With DFT-r2SCAN, we obtain for GaAs (F-43m) with Si on 3.12% of the Ga sites (6.9×10²⁰ cm⁻³) (periodic array of neutral dopants, at the undoped r2SCAN lattice, no spin-orbit coupling) (remark: not checked against measurements) a Fermi level above the conduction band edge (undoped host with as many electrons in rigid bands) of 0.747 eV and a density of states at the Fermi level (undoped host with as many electrons in rigid bands) of 3.3e+21 per eV per cm³.
Calculations on an In atom (bonded to 6 O; 3.75 Å from the defect) at interstitial H (charge -1; as H on metal; nearest metals Zn at 1.6 Å, In at 2.0 Å, Zn at 2.8 Å, Zn at 3.5 Å and Zn at 3.6 Å) in amorphous In-Ga-Zn oxide (In:Ga:Zn = 2:1:2) with DFT-r2SCAN (remark: such values missed their lab check, which had only other elements; a learned potential made the glass; usually not the lowest form at this charge) yield a quadrupole coupling C_Q of ¹¹⁵In of 301 MHz and a field-gradient asymmetry η of 0.52.